r2SCAN gives Al5CoNi3Pt (space group P4mm) a DOS near EF (about ±0.4 eV) of 0.440 states/eV per atom.